First-principles data

Hf3S3Te2Se (space group C2/m) by LDA (remark: doubtful: it includes the strain energy of another functional's geometry) => E_f -1.32 eV/atom